## K2MgPb (space group Cmcm, #63)
r²SCAN + spin-orbit coupling results
valence spin splitting: 0.00 meV
valence spin splitting coefficient α: 0.00 eV Å
conduction spin splitting: 0.00 meV
conduction spin splitting coefficient α: 0.00 eV Å

## albite (AlNaO8Si3)
r2SCAN meta-GGA results
electron effective mass: 0.50 electron masses